compound  symmetry  theory  closest Si–P contact distance [Å]  closest Cu–Si contact distance [Å]  closest Sr–P contact distance [Å]
SrCu2SiP  No. 107  r²SCAN  2.36  2.40  3.12